DFT results

Compound	System	Functional	Remark	Result
hydroxylated monoclinic ZrO2(-111) with 4.5 bridging OH/nm²	reaction O-H* + SiH(NMe2)3 → O-SiH(NMe2)2* + HNMe2 (first ligand exchange), 1.33 nm² cell	transition-state theory on r2SCAN+rVV10	this method missed its lab check on barriers; a more strongly bound state lies off this path	log10 of the rate coefficient in s⁻¹ for crossing the barrier out of the adsorbed state at 100 °C 4.5; log10 of the rate coefficient in s⁻¹ for crossing the barrier out of the adsorbed state at 200 °C 6.2; log10 of the rate coefficient in s⁻¹ for crossing the barrier out of the adsorbed state at 300 °C 7.3; log10 of the rate coefficient in s⁻¹ for crossing the barrier out of the adsorbed state at 400 °C 8.0
β-Si3N4(0001) terminated with 6.0 NH2 and 6.0 NH groups per nm²	reaction N-H* + GaEt3 → N-GaEt2* + C2H6 (first ligand exchange), 1.50 nm² cell	transition-state theory on r2SCAN+rVV10	this method missed its lab check on barriers	log10 of the rate coefficient in s⁻¹ for crossing the barrier out of the adsorbed state at 100 °C -4.3; log10 of the rate coefficient in s⁻¹ for crossing the barrier out of the adsorbed state at 200 °C -0.8; log10 of the rate coefficient in s⁻¹ for crossing the barrier out of the adsorbed state at 300 °C 1.6; log10 of the rate coefficient in s⁻¹ for crossing the barrier out of the adsorbed state at 400 °C 3.2
clean Si(001)-(2×1) with a single subsurface Sn dopant atom just under the site	reaction SiH3CH3(g) → SiH2CH3* + H* (dissociative adsorption) at the two atoms of one dimer (bare Si and bare Si), 2.36 nm² cell	transition-state theory on r2SCAN+rVV10	this method missed its lab check on barriers	log10 of the rate coefficient in s⁻¹ for crossing the barrier out of the adsorbed state at 800 °C 11.0; log10 of the rate coefficient in s⁻¹ for crossing the barrier out of the adsorbed state at 1000 °C 11.2
bare β-Ga2O3(010)	ligand transfer O* + CCl4 → O-CCl3* + Cl*, which hands Cl to a top Ga atom (originally bonded to 3 O), 1.37 nm² cell	transition-state theory on r2SCAN+rVV10	not checked against measurements; its electronic state is in doubt; the path was followed in a higher electronic state; the surface is metastable, as it has a lower form	log10 of the unimolecular rate constant in s⁻¹ at 150 °C, adsorbed state to transition state 7.8; log10 of the unimolecular rate constant in s⁻¹ at 250 °C, adsorbed state to transition state 8.8; log10 of the unimolecular rate constant in s⁻¹ at 350 °C, adsorbed state to transition state 9.4
α-cristobalite SiO2(101) at a hydroxyl coverage of 4.9 nm⁻² (one OH per silanol Si)	reaction O-H* + SiH2(NHtBu)2 → O-SiH(NHtBu)2* + H2 (first ligand exchange), 1.63 nm² cell	transition-state theory on r2SCAN+rVV10	this method missed its lab check on barriers	common logarithm of the rate coefficient in s⁻¹ for reaction from the adsorbed state at T = 100 °C -6.6; common logarithm of the rate coefficient in s⁻¹ for reaction from the adsorbed state at T = 200 °C -2.5; common logarithm of the rate coefficient in s⁻¹ for reaction from the adsorbed state at T = 300 °C 0.1; common logarithm of the rate coefficient in s⁻¹ for reaction from the adsorbed state at T = 400 °C 2.0
adsorbate-free Si(001)-2×1 with SB steps in the rebonded configuration	reaction SiH3CH3(g) → SiH2CH3* + H* (dissociative adsorption) at the two atoms of the upper terrace's last dimer (bare Si and bare Si), 4.73 nm² cell	transition-state theory on rev-vdW-DF2//r2SCAN+rVV10	r2SCAN+rVV10 missed its lab check on barriers; a structure isn't fully relaxed; the steps were kept buckled, though a level form with spins is lower in some methods	log10 of the rate coefficient in s⁻¹ for crossing the barrier out of the adsorbed state at 400 °C 10.1; log10 of the rate coefficient in s⁻¹ for crossing the barrier out of the adsorbed state at 600 °C 10.6; log10 of the rate coefficient in s⁻¹ for crossing the barrier out of the adsorbed state at 800 °C 10.9; log10 of the rate coefficient in s⁻¹ for crossing the barrier out of the adsorbed state at 1000 °C 11.1
otherwise clean pseudomorphic Si0.5Ge0.5(001)-2×1 on Si (−2.0% in-plane strain)	reaction BH2* → BH* + H* (decomposition of an adsorbed fragment; the group's H moves to a surface Si atom that is three or more bonds from its site, and its B atom bonds to a surface Si atom that is two bonds from its site) at the two atoms of one dimer (Si-BH2 and Si-H), 2.36 nm² cell	transition-state theory on RPBE//r2SCAN+rVV10	r2SCAN+rVV10 missed its lab check on barriers; a state with two lone dangling bonds may have a lower, spin-polarized form; one random arrangement of the alloy; the surface rearranged as it relaxed	log10 of the rate constant in s⁻¹ at 400 °C -1.7; log10 of the rate constant in s⁻¹ at 600 °C 1.9; log10 of the rate constant in s⁻¹ at 800 °C 4.1; log10 of the rate constant in s⁻¹ at 1000 °C 5.7
clean (110)-oriented AlAs surface	reaction Al(CH3)3(g) → Al(CH3)2* + CH3* (dissociative adsorption; Al(CH3)2 goes to the As atom and CH3 to the Al atom) at two bonded surface atoms (bare Al and bare As), 1.36 nm² cell	transition-state theory on r2SCAN+rVV10	this method missed its lab check on barriers	log10 of the rate coefficient in s⁻¹ for crossing the barrier out of the adsorbed state at 400 °C 11.5; log10 of the rate coefficient in s⁻¹ for crossing the barrier out of the adsorbed state at 550 °C 12.0; log10 of the rate coefficient in s⁻¹ for crossing the barrier out of the adsorbed state at 700 °C 12.3
Ru(0001) with an ordered (2×2) adlayer of hcp-site O at θ = 1/4	reaction RuCp2 → C10H9Ru* + H* (dissociative adsorption), 1.01 nm² cell	transition-state theory on r2SCAN+rVV10	this method missed its lab check on barriers	log10 of the rate coefficient in s⁻¹ for crossing the barrier out of the adsorbed state at 100 °C 10.6; log10 of the rate coefficient in s⁻¹ for crossing the barrier out of the adsorbed state at 200 °C 11.2; log10 of the rate coefficient in s⁻¹ for crossing the barrier out of the adsorbed state at 300 °C 11.6; log10 of the rate coefficient in s⁻¹ for crossing the barrier out of the adsorbed state at 400 °C 11.9
clean InP(110)	reaction Ga(C2H5)3(g) → Ga(C2H5)2* + C2H5* (dissociative adsorption; Ga(C2H5)2 goes to the P atom and C2H5 to the In atom) at two top atoms that surface each other across a trough (bare In and bare P), 1.47 nm² cell	transition-state theory on rev-vdW-DF2//r2SCAN+rVV10	r2SCAN+rVV10 missed its lab check on barriers	log10 of the rate coefficient in s⁻¹ for crossing the barrier out of the adsorbed state at 400 °C 11.5; log10 of the rate coefficient in s⁻¹ for crossing the barrier out of the adsorbed state at 550 °C 11.8; log10 of the rate coefficient in s⁻¹ for crossing the barrier out of the adsorbed state at 700 °C 12.0
H/In0.25Ga0.75N(0001), with the reaction site excluded from the H coverage	reaction CH3* + H* → CH4(g) (recombinative desorption) at two neighbouring top atoms (Ga-CH3 and Ga-H), H on three top atoms in four, 1.11 nm² cell	transition-state theory on rev-vdW-DF2//r2SCAN+rVV10	r2SCAN+rVV10 missed its lab check on barriers; one random arrangement of the alloy	log10 of the rate constant in s⁻¹ at 700 °C 1.9; log10 of the rate constant in s⁻¹ at 900 °C 3.8; log10 of the rate constant in s⁻¹ at 1100 °C 5.2
clean Si(001)-2×1, with one P atom just under the site	reaction SiH3CH3(g) → SiH2CH3* + H* (dissociative adsorption) at the two atoms of one dimer (bare Si and bare Si), 2.36 nm² cell	transition-state theory on HSE06-D3(BJ)//r2SCAN+rVV10	r2SCAN+rVV10 missed its lab check on barriers; its electronic state is in doubt	log10 of the rate coefficient in s⁻¹ for crossing the barrier out of the adsorbed state at 800 °C 10.9; log10 of the rate coefficient in s⁻¹ for crossing the barrier out of the adsorbed state at 1000 °C 11.1
Co(0001) with 1.2 Br/nm² on the terrace	etch step *CoBr + *Br → CoBr2(g) (the Co is an adatom, and takes Br from the terrace), 0.84 nm² cell	transition-state theory on rev-vdW-DF2//r2SCAN+rVV10	not checked against measurements; a higher saddle may lie on the way; the products lie above the transition state; the saddle may be that of another motion	log10 of the rate constant for crossing the barrier (in s⁻¹) at 25 °C 11.5; log10 of the rate constant for crossing the barrier (in s⁻¹) at 250 °C 12.1
Si(001)-(2×1) with spectator H adatoms and a single C atom buried directly below the reaction site	reaction SiH2Cl2(g) → SiH2Cl* + Cl* (dissociative adsorption) at the two atoms of one dimer (bare Si and bare Si), 2.36 nm² cell	transition-state theory on r2SCAN+rVV10	this method missed its lab check on barriers	log10 of the rate coefficient in s⁻¹ for crossing the barrier out of the adsorbed state at 800 °C 11.7; log10 of the rate coefficient in s⁻¹ for crossing the barrier out of the adsorbed state at 1000 °C 11.7
amorphous InGaZnO4 surface bearing 6.9 OH groups per nm²	reaction O-Ga(NMe2)2* + H2O → O-Ga(NMe2)(OH)* + HNMe2 (co-reactant's ligand exchange; following O-H* + Ga(NMe2)3 → O-Ga(NMe2)2* + HNMe2; the grafted Ga is bonded to one O and one OH of the surface), 1.16 nm² cell	transition-state theory on ωB97M-V//r2SCAN+rVV10	r2SCAN+rVV10 missed its lab check on barriers; a higher saddle may lie on the way; a lower path may exist; one patch of a glass that a learned potential made	log10 of the rate coefficient in s⁻¹ for crossing the barrier out of the adsorbed state at 300 °C 6.7; log10 of the rate coefficient in s⁻¹ for crossing the barrier out of the adsorbed state at 400 °C 7.6
bare Ir(111) facet	reaction AlCl3 → AlCl2* + Cl* (dissociative adsorption), 1.02 nm² cell	transition-state theory on RPBE//r2SCAN+rVV10	r2SCAN+rVV10 missed its lab check on barriers	log10 of the rate coefficient in s⁻¹ for crossing the barrier out of the adsorbed state at 100 °C 7.3; log10 of the rate coefficient in s⁻¹ for crossing the barrier out of the adsorbed state at 200 °C 8.5; log10 of the rate coefficient in s⁻¹ for crossing the barrier out of the adsorbed state at 300 °C 9.3; log10 of the rate coefficient in s⁻¹ for crossing the barrier out of the adsorbed state at 400 °C 9.8
Ta(110) with 0.8 F per nm² on its terrace	etch step *TaOF2 + *F → TaOF3(g) (the Ta is an adatom, and takes F from the terrace), 1.23 nm² cell	transition-state theory on r2SCAN+rVV10	not checked against measurements; a higher saddle may lie on the way; its electronic state is in doubt; the products lie above the transition state	log10 of the rate constant for crossing the barrier (in s⁻¹) at 25 °C 0.8; log10 of the rate constant for crossing the barrier (in s⁻¹) at 250 °C 5.8; log10 of the rate constant for crossing the barrier (in s⁻¹) at 600 °C 8.5
hydroxylated anatase TiO2(001) surface with a terminal OH density of 4.7 nm⁻²	reaction O-TiCl3* + H2O → O-TiCl2(OH)* + HCl (co-reactant's ligand exchange; following O-H* + TiCl4 → O-TiCl3* + HCl; the grafted Ti is bonded to one O and one OH of the surface), 1.28 nm² cell	transition-state theory on ωB97M-V//r2SCAN+rVV10	r2SCAN+rVV10 missed its lab check on barriers; a higher saddle may lie on the way; the barrier may be largely the molecule's release from another site	log10 of the rate coefficient in s⁻¹ for crossing the barrier out of the adsorbed state at 400 °C 5.1
Re(0001) with 1.0 F per nm² on its terrace	etch step *ReO3 + *F → ReO3F(g) (the Re is an adatom, and takes F from the terrace), 1.05 nm² cell	transition-state theory on rev-vdW-DF2//r2SCAN+rVV10	not checked against measurements; the products lie above the transition state	log10 of the rate constant for crossing the barrier (in s⁻¹) at 25 °C -0.7; log10 of the rate constant for crossing the barrier (in s⁻¹) at 250 °C 5.2; log10 of the rate constant for crossing the barrier (in s⁻¹) at 600 °C 8.3
H/Si(001)-(2×1), H-covered everywhere but the reaction site	reaction SiH2Cl2(g) → SiH2Cl* + Cl* (dissociative adsorption; SiH2Cl goes to the As atom and Cl to the Si atom) at the two atoms of one dimer (bare Si and bare As), 2.36 nm² cell	transition-state theory on HSE06-D3(BJ)//r2SCAN+rVV10 with a ωB97M-V cluster correction	r2SCAN+rVV10 missed its lab check on barriers; a barrierless path may exist; a lower path may exist	log10 of the rate coefficient in s⁻¹ for crossing the barrier out of the adsorbed state at 800 °C 8.5; log10 of the rate coefficient in s⁻¹ for crossing the barrier out of the adsorbed state at 1000 °C 9.0
hydroxylated α-Al2O3 substrate, (0001) face, bridging OH site density 15.3 nm⁻²	reaction O-H* + Ta(NMe2)5 → O-Ta(NMe2)4* + HNMe2 (first ligand exchange), 1.37 nm² cell	transition-state theory on HSE06-D3(BJ)//r2SCAN+rVV10	r2SCAN+rVV10 missed its lab check on barriers	log10 of the rate coefficient in s⁻¹ for crossing the barrier out of the adsorbed state at 100 °C -3.6; log10 of the rate coefficient in s⁻¹ for crossing the barrier out of the adsorbed state at 200 °C 0.0; log10 of the rate coefficient in s⁻¹ for crossing the barrier out of the adsorbed state at 300 °C 2.3; log10 of the rate coefficient in s⁻¹ for crossing the barrier out of the adsorbed state at 400 °C 3.9
α-AlF3(01-12), six-coordinated site	ligand transfer F* + Al(CH3)3 → CH3* + AlF(CH3)2, which hands CH3 to a top Al atom (originally bonded to 6 F), 1.92 nm² cell	transition-state theory on r2SCAN+rVV10	this method missed its lab check on barriers; a higher saddle may lie on the way; a lower path may exist; much of the barrier may be the way back from a partly reacted state; the products lie above the transition state; the saddle may be that of another motion	log10 of the unimolecular rate constant in s⁻¹ at 150 °C, adsorbed state to transition state -5.8; log10 of the unimolecular rate constant in s⁻¹ at 250 °C, adsorbed state to transition state -2.0; log10 of the unimolecular rate constant in s⁻¹ at 350 °C, adsorbed state to transition state 0.6
H-covered diamond(001)-2×1	reaction H* + H* → H2(g) (recombinative desorption) at the two atoms of one dimer (C-H and C-H), 1.01 nm² cell	transition-state theory on RPBE//r2SCAN+rVV10	r2SCAN+rVV10 missed its lab check on barriers; a spin crossing wasn't calculated; its electronic state is in doubt; the saddle may be that of another motion	log10 of the rate constant in s⁻¹ at 700 °C -6.9; log10 of the rate constant in s⁻¹ at 900 °C -3.1; log10 of the rate constant in s⁻¹ at 1100 °C -0.4
hydroxylated wurtzite ZnO(0001) with 5.6 bridging OH/nm²	reaction O-ZnEt* + N2O → O-Zn(OEt)* + N2 (oxidant's insertion; following O-H* + ZnEt2 → O-ZnEt* + C2H6; the grafted Zn is bonded to one O and one OH of the surface), 1.08 nm² cell	transition-state theory on ωB97M-V//r2SCAN+rVV10	not checked against measurements; a structure isn't fully relaxed; the polar slab has an unscreened field	log10 of the rate coefficient in s⁻¹ for crossing the barrier out of the adsorbed state at 300 °C -4.1; log10 of the rate coefficient in s⁻¹ for crossing the barrier out of the adsorbed state at 400 °C -1.6
bare Mo(110)	reaction Et* + H* → C2H6 (ligand's removal by adsorbed hydrogen; following C2H6 → Et* + H*), 1.12 nm² cell	transition-state theory on r2SCAN+rVV10	not checked against measurements	log10 of the rate constant in s⁻¹ at 100 °C -7.1; log10 of the rate constant in s⁻¹ at 200 °C -2.5; log10 of the rate constant in s⁻¹ at 300 °C 0.4; log10 of the rate constant in s⁻¹ at 400 °C 2.5
H-terminated Ge(110) (one H per surface Ge atom)	etch step (*Ge)(*GeH)2GeH + H2O(g) + H2O(g) → (*Ge)(*GeH)2Ge(OH) + H2(g) + H2O(g) (H2O replacing H, with a second H2O as the proton's relay), 1.36 nm² cell	transition-state theory on r2SCAN+rVV10	this method missed its lab check on barriers	common logarithm of the rate coefficient in s⁻¹ for crossing the barrier from the adsorbed state at 25 °C -14.8; common logarithm of the rate coefficient in s⁻¹ for crossing the barrier from the adsorbed state at 250 °C -4.4; common logarithm of the rate coefficient in s⁻¹ for crossing the barrier from the adsorbed state at 600 °C 1.0
clean (110)-oriented InP surface	reaction Te (adatom) + P (top layer) → Te (top layer) + P (adatom) (an adatom's exchange into the top layer), 1.47 nm² cell	transition-state theory on RPBE//r2SCAN+rVV10	not checked against measurements; a lower path may exist	log10 of the rate constant in s⁻¹ at 400 °C 1.4; log10 of the rate constant in s⁻¹ at 550 °C 3.5; log10 of the rate constant in s⁻¹ at 700 °C 4.9
amorphous Ta2O5 with 4.7 OH per nm²	reaction O-Hf(C5H5)(NMe2)2* + H2O → O-Hf(C5H5)(NMe2)(OH)* + HNMe2 (co-reactant's ligand exchange; following O-H* + HfCp(NMe2)3 → O-Hf(C5H5)(NMe2)2* + HNMe2; the grafted Hf is bonded to one O of the surface), 1.27 nm² cell	transition-state theory on rev-vdW-DF2//r2SCAN+rVV10	r2SCAN+rVV10 missed its lab check on barriers; a higher saddle may lie on the way; a lower path may exist; one patch of a glass that a learned potential made; the barrier may be largely the molecule's release from another site; the products lie above the transition state	log10 of the rate coefficient in s⁻¹ for crossing the barrier out of the adsorbed state at 300 °C 8.4; log10 of the rate coefficient in s⁻¹ for crossing the barrier out of the adsorbed state at 400 °C 8.9
Nb(110) with 0.8 Cl/nm² on the terrace	etch step *NbCl + *Cl → NbCl2(g) (the Nb is an adatom, and takes Cl from the terrace), 1.23 nm² cell	transition-state theory on RPBE//r2SCAN+rVV10	not checked against measurements; its electronic state is in doubt; the products lie above the transition state	log10 of the rate constant for crossing the barrier (in s⁻¹) at 25 °C 6.4; log10 of the rate constant for crossing the barrier (in s⁻¹) at 250 °C 9.1; log10 of the rate constant for crossing the barrier (in s⁻¹) at 600 °C 10.6